{"compound": "diamond cubic elemental silicon", "space_group": "No. 227", "system": "substitutional Cl impurity (ClSi), charge +2, spin 1/2, about C2v symmetry, nucleus: Si with 4 Si at 2.35 to 2.37 Å, 3.54 Å from the atom with the most spin, mean of 2 alike", "method": "HSE06", "remark": "the isotropic part lacks core polarization", "Si-29 contact hyperfine constant [MHz]": -15.3, "²⁹Si anisotropic hyperfine parameter b (with A∥ = a + 2b) [MHz]": -0.97}